Calculated properties

LiInF3 [P-1], (110) surface, 8.8 Å film by r2SCAN (remark: doubtful: it includes the strain energy of another functional's geometry) => surface energy per unit area 0.8 J/m2
B1 ZnO, (110) face, 7.6 Å film by rigid-ion Morse (force field) => surface energy per unit area 1.9 J/m2
InMnGaF6 [P312], (11-20) face, 5.4 Å film by HISS (remark: doubtful: it includes the strain energy of another functional's geometry) => surface energy per unit area 0.2 J/m2
ilmenite-type ZnSnO3 [R-3], (10-11) face, 8.7 Å film by HISS (remark: doubtful: it includes the strain energy of another functional's geometry) => surface energy per unit area 1.9 J/m2
TiMo3 [Immm], (010) face, 8.8 Å film by PET-OMAD-S (machine-learned potential) => surface energy per unit area 2.7 J/m2
YNi2In [R-3m], (11-20) face, 6.6 Å film by MACE-MPA-0 (machine-learned potential) => surface energy per unit area 1.2 J/m2
V4W5 [C2/m], (010) face, 4.3 Å film by PBEsol => surface energy per unit area 3.3 J/m2
SrPdNiAl5 [Imm2], (100) face, 10.1 Å film by r²SCAN+rVV10 => surface energy per unit area 1.5 J/m2
Ag2SnTiS4 [Pmn2_1], (010) face, 13.1 Å film by HSE06 => surface energy per unit area 0.1 J/m2
La3Bi2Te [Immm], (100) face, 9.2 Å film by r2SCAN => surface energy per unit area 0.9 J/m2
NiCuAl [I4mm], (110) face, 10.3 Å film by PBEsol => surface energy per unit area 1.7 J/m2
Li2NbF6 [P-31m], (10-11) face, 12.5 Å film by r2SCAN => surface energy per unit area 0.4 J/m2
Mg2HfO4 [C2/m], (010) face, 8.2 Å film by HSE06 => surface energy per unit area 1.6 J/m2
HfS2 [Fd-3m], (001) face, 12.8 Å film by PET-MAD-S 1.6 (machine-learned potential) => surface energy per unit area 0.6 J/m2
Ti4Ru [R-3m], (11-20) surface, 4.4 Å film by vdW-DF-cx (remark: doubtful: it includes the strain energy of another functional's geometry) => surface energy per unit area 2.3 J/m2
Cr5Al [Cmmm], (010) face, 12.1 Å film by optB86b-vdW (remark: doubtful: it includes the strain energy of another functional's geometry) => surface energy per unit area 3.4 J/m2
Cd4ZnSeTe4 [I-4m2], (100) face, 9.0 Å film by PET-MAD-S 1.6+D3(BJ) (machine-learned potential) => surface energy per unit area 0.4 J/m2
K2NiF4-type Cs2AgF4 [I4/mmm], (100) face, 11.1 Å film by PBEsol => surface energy per unit area 0.2 J/m2
BaMg2AgSi [I4mm], (100) face, 6.8 Å film by PET-OMat-S (machine-learned potential) => surface energy per unit area 0.7 J/m2
CrFe2Rh [I4/mmm], (100) face, 5.4 Å film by PET-OMat-S (machine-learned potential) => surface energy per unit area 2.4 J/m2
Cs3NaTe4 [Immm], (010) face, 9.7 Å film by MACE-MPA-0 (machine-learned potential) => surface energy per unit area 0.3 J/m2
AuSnInSe3 [Cmcm], (110) face, 11.5 Å film by r2SCAN => surface energy per unit area 0.3 J/m2
Pt3Te8 [R-3], (0001) surface, 10.8 Å film by HISS (remark: doubtful: it includes the strain energy of another functional's geometry) => surface energy per unit area 0.3 J/m2
YZrBi [I4/mmm], (100) surface, 4.3 Å film by r2SCAN => surface energy per unit area 1.3 J/m2
ThRh2B2C [I4/mmm], (100) face, 5.8 Å film by r²SCAN+SOC (remark: doubtful: it includes the strain energy of another functional's geometry) => surface energy per unit area 2.3 J/m2
TiTaIr2 [P4/mmm], (110) surface, 10.2 Å film by r2SCAN => surface energy per unit area 2.7 J/m2
Ca4Pt3Ag [R-3m], (10-10) surface, 7.1 Å film by r2SCAN => surface energy per unit area 0.9 J/m2
SrO [P63/mmc], (10-11) surface, 9.0 Å film by r²SCAN+SOC (remark: doubtful: it includes the strain energy of another functional's geometry) => surface energy per unit area 1.1 J/m2
Cr2Al [P-3m1], (10-10) face, 3.5 Å film by r2SCAN => surface energy per unit area 3.0 J/m2
HfCuZn [P-6m2], (11-20) face, 12.8 Å film by r²SCAN+SOC => surface energy per unit area 2.0 J/m2
ScZr4N4 [I4/m], (001) face, 4.5 Å film by PBEsol => surface energy per unit area 1.6 J/m2
KHBr2 [I4/mcm], (100) face, 3.6 Å film by r2SCAN => surface energy per unit area 0.2 J/m2